Computed values

crystal & symmetry & system & method & result \\
\hline
Ba2NiRuSi2 & P-4m2 & - & r2SCAN+rVV10 & net magnetization 0.00 μ_B/atom \\
Lu3Os4Si13 & Pm-3n & 189Os Mössbauer spectrum & r2SCAN meta-GGA & nuclear quadrupole coupling constant of osmium -2.18 mm/s; electric field gradient V$_{zz}$ at Os -3.06 ×10²¹ V/m²; η of the EFG at Os 0.00 \\
SrCuZrS$_3$ & #63 & - & r2SCAN meta-GGA & Curie–Weiss θ 0.34 K \\
chalcopyrite BeSnAs$_2$ & - & antisite tin on the arsenic sublattice (SnAs) & HSE06 hybrid DFT & (+/0) level relative to the valence band maximum 0.06 eV; (+/0) level's depth below the conduction band minimum 1.27 eV; (0/−) level relative to the valence band maximum 0.48 eV; (0/−) level's depth below the conduction band minimum 0.86 eV \\